Computed values

PtNiTa6 (space group Pm-3, #200) by LAK -> DOS within ~0.2 eV of EF 0.909 states/eV per atom
AlGaInN3 (space group P3m1, #156), -1% uniaxial deformation along [0001] by PBEsol -> elastic strain energy 1.274 meV atom⁻¹, σ (uniaxial, tension positive) -3.216 GPa